Simulation summary

transition state of the gas-phase ligand exchange MoH2Cp2 + Zn(C2H5)2 → MoH(C2H5)Cp2 + ZnH(C2H5), on the S = 0 spin surface by ωB97X-D3(BJ) → magnitude of the imaginary frequency 185 cm-1, Mo-Zn distance (additional bond between the two reactants) 2.73 Å, Mo-Zn Mayer bond order (additional bond between the two reactants) 0.25, total Hirshfeld charge on the first reactant's atoms 0.10 e
transition state of the gas-phase ligand metathesis of MoOCl3 with BH3 yielding MoH(O)Cl2 and BH2Cl, doublet path, step 2 of 2 by ωB97X-D3(BJ) → magnitude of the imaginary frequency 95 cm-1, Mo-B distance (additional bond between the two reactants) 2.30 Å, Mo-B Mayer bond order (additional bond between the two reactants) 0.47, Mo-H distance (additional bond between the two reactants) 1.94 Å, Mo-H Mayer bond order (additional bond between the two reactants) 0.31, total Hirshfeld charge on the first reactant's atoms 0.09 e
transition state of the gas-phase ligand exchange Pt(CH3)2(cod) + AlCl3 → Pt(CH3)(cod)Cl + Al(CH3)Cl2, singlet path; cod: 1,5-cyclooctadiene by ωB97X-D3(BJ) → magnitude of the imaginary frequency 68 cm-1, total Hirshfeld charge on the first reactant's atoms 0.34 e
transition state of the gas-phase abstraction Cu(iPr-amd) + Cl → Cu(CH3CH(CH3)NC(CH3)NC(CH3)CH3) + HCl, doublet path; iPr-amd: N,N'-diisopropylacetamidinate by ωB97X-D3(BJ) → magnitude of the imaginary frequency 359 cm-1, Cu-Cl distance (additional bond between the two reactants) 2.29 Å, Cu-Cl Mayer bond order (additional bond between the two reactants) 0.48, total Hirshfeld charge on the first reactant's atoms 0.03 e, net spin population on the first reactant's atoms 0.95
transition state of the gas-phase ligand metathesis of NbF5 with SiH(CH3)3 yielding NbHF4 and SiF(CH3)3, on the S = 0 spin surface by ωB97X-D3(BJ) → magnitude of the imaginary frequency 200 cm-1, Nb-Si distance (additional bond between the two reactants) 3.09 Å, Nb-Si Mayer bond order (additional bond between the two reactants) 0.17, total Hirshfeld charge on the first reactant's atoms -0.10 e
transition state of the gas-phase addition Ta((CH3)3CN)(N(CH3)2)3 + BH3 → TaH(BH2NC(CH3)3)(N(CH3)2)3, elementary reaction 2 of 2 in the spin-singlet route by ωB97X-D3(BJ) → magnitude of the imaginary frequency 201 cm-1, Ta-B distance (additional bond between the two reactants) 2.43 Å, Ta-B Mayer bond order (additional bond between the two reactants) 0.32, Ta-H distance (additional bond between the two reactants) 2.30 Å, Ta-H Mayer bond order (additional bond between the two reactants) 0.15, total Hirshfeld charge on the first reactant's atoms 0.13 e
transition state of the gas-phase ligand exchange SnCl4 + SiH3N(CH3)2 → Sn(N(CH3)2)Cl3 + SiH3Cl, on the S = 0 spin surface by ωB97X-D3(BJ) → magnitude of the imaginary frequency 161 cm-1, total Hirshfeld charge on the first reactant's atoms -0.10 e
saddle point for the gas-phase Zn(C2H5)2 + HCOOH → Zn(C2H5)(HCOO) + C2H6 protonolysis reaction, on the S = 0 spin surface by ωB97X-D3(BJ) → magnitude of the imaginary frequency 1088 cm-1, total Hirshfeld charge on the first reactant's atoms 0.11 e
the transition state of the gas-phase oxidative addition RhCl(PF3)2 + H2O → RhH(OH)Cl(PF3)2, singlet path by ωB97X-D3(BJ) → magnitude of the imaginary frequency 1031 cm-1, total Hirshfeld charge on the first reactant's atoms 0.14 e
transition state of the gas-phase protolysis CoCp(CO)2 + HCOOH → Co(HCOO)(CO)2 + CpH, on the S = 0 spin surface by ωB97X-D3(BJ) → magnitude of the imaginary frequency 496 cm-1, total Hirshfeld charge on the first reactant's atoms 0.43 e
saddle point for the gas-phase SiH2Cl2 + (CH3)2NNH2 → SiHCl2NHN(CH3)2 + H2 protonolysis reaction, on the S = 0 spin surface by ωB97X-D3(BJ) → magnitude of the imaginary frequency 1512 cm-1, Si-H distance (additional bond between the two reactants) 1.85 Å, Si-H Mayer bond order (additional bond between the two reactants) 0.20, total Hirshfeld charge on the first reactant's atoms -0.19 e
transition state for Si(CH3)3(OCH3) + SiH(OSiH3)3 → SiH(CH3)3 + Si(OCH3)(OSiH3)3 in the gas phase, singlet path; second reactant: a molecular model of a hydride; surface modeled: silica by ωB97X-D3(BJ) → magnitude of the imaginary frequency 149 cm-1, total Hirshfeld charge on the first reactant's atoms 0.14 e
transition state for HfI4 + cyclo[CH2SiH2CH2SiH2] → Hf(CH2SiH2CH2SiH2I)I3 in the gas phase, singlet path; second reactant: a molecular model of a carbosilane ring of two Si; surface modeled: a low-k organosilicate by ωB97X-D3(BJ) (remark: another of the model's groups binds in the highest saddle, which may lie too low) → magnitude of the imaginary frequency 155 cm-1, Hf-Si distance (additional bond between the two reactants) 2.82 Å, Hf-Si Mayer bond order (additional bond between the two reactants) 0.31, Hf-H distance (additional bond between the two reactants) 2.14 Å, Hf-H Mayer bond order (additional bond between the two reactants) 0.23, total Hirshfeld charge on the first reactant's atoms -0.08 e
transition state for the oxidative addition reaction Rh(CH2CHCH2)(CO) + H2O → RhH(CH2CHCH2)(OH)(CO) in the gas phase, on the S = 0 spin surface by ωB97X-D3(BJ) → magnitude of the imaginary frequency 957 cm-1, total Hirshfeld charge on the first reactant's atoms 0.21 e
TS structure for the gas-phase reaction between WCl5 and Si(OOH)(OSiH3)3 forming W(OOSi(OSiH3)3)Cl4 with loss of HCl, doublet path; second reactant: a molecular model of a hydroperoxide; surface modeled: silica by ωB97X-D3(BJ) → magnitude of the imaginary frequency 760 cm-1, total Hirshfeld charge on the first reactant's atoms 0.03 e, net spin population on the first reactant's atoms 0.99
transition state of the gas-phase reaction HfCp2Cl2 + cyclo[CH2SiH2CH2SiH2] → Hf(CH2SiH2CH2SiH2Cl)Cp2Cl, singlet path; second reactant: a molecular model of a carbosilane ring of two Si; surface modeled: a low-k organosilicate by ωB97X-D3(BJ) (remark: another of the model's groups binds in the highest saddle, which may lie too low) → magnitude of the imaginary frequency 249 cm-1, Hf-H distance (additional bond between the two reactants) 2.32 Å, Hf-H Mayer bond order (additional bond between the two reactants) 0.15, total Hirshfeld charge on the first reactant's atoms 0.15 e
the transition state of the gas-phase protolysis MoO2Cl2 + (CH3)2NNH2 → MoO2(CH3N(CH3)NH)Cl + HCl, singlet path by ωB97X-D3(BJ) → magnitude of the imaginary frequency 490 cm-1, total Hirshfeld charge on the first reactant's atoms -0.38 e
TS of the silylation SiH2Cl2(g) + Si2H6(g) → SiH3SiH2Cl(g) + SiH3Cl(g), on the S = 0 spin surface by ωB97X-D3(BJ) → magnitude of the imaginary frequency 244 cm-1, Si-Si distance (additional bond between the two reactants) 2.71 Å, Si-Si Mayer bond order (additional bond between the two reactants) 0.34, total Hirshfeld charge on the first reactant's atoms -0.18 e
transition state of the gas-phase oxidative addition MoCp2 + SiH4 → MoH(SiH3)Cp2, along the triplet reaction coordinate by ωB97X-D3(BJ) → magnitude of the imaginary frequency 194 cm-1, total Hirshfeld charge on the first reactant's atoms 0.22 e, net spin population on the first reactant's atoms 1.84
transition state for NH3 + SiCl(OSiH3)3 → HCl + Si(NH2)(OSiH3)3 in the gas phase, singlet path; second reactant: a molecular model of a chloride; surface modeled: silica by ωB97X-D3(BJ) → magnitude of the imaginary frequency 121 cm-1, total Hirshfeld charge on the first reactant's atoms 0.40 e
transition state of the gas-phase ligand metathesis of Rh(CH2CHCH2)3 with Al(CH3)2Cl yielding Rh(CH2CHCH2)2Cl and Al(CH2CHCH2)(CH3)2, elementary reaction 1 of 2 in the spin-singlet route by ωB97X-D3(BJ) → magnitude of the imaginary frequency 103 cm-1, total Hirshfeld charge on the first reactant's atoms 0.38 e
transition state of the gas-phase protolysis Ru(C2H5)Cp(CO)2 + H2O2 → Ru(OOH)Cp(CO)2 + C2H6, on the S = 0 spin surface by ωB97X-D3(BJ) → magnitude of the imaginary frequency 1029 cm-1, Ru-H distance (additional bond between the two reactants) 1.86 Å, Ru-H Mayer bond order (additional bond between the two reactants) 0.18, total Hirshfeld charge on the first reactant's atoms 0.22 e
the transition state of the gas-phase ligand exchange RhF6 + AlCl3 → RhClF5 + AlCl2F, quartet path, step 2 of 2 by ωB97X-D3(BJ) → magnitude of the imaginary frequency 143 cm-1, F-Al distance (additional bond between the two reactants) 1.78 Å, F-Al Mayer bond order (additional bond between the two reactants) 0.64, total Hirshfeld charge on the first reactant's atoms -0.19 e, net spin population on the first reactant's atoms 1.91
transition state for HF + SiCl(OSiH3)3 → HCl + SiF(OSiH3)3 in the gas phase, singlet path; second reactant: a molecular model of a chloride; surface modeled: silica by ωB97X-D3(BJ) → magnitude of the imaginary frequency 260 cm-1, total Hirshfeld charge on the first reactant's atoms 0.10 e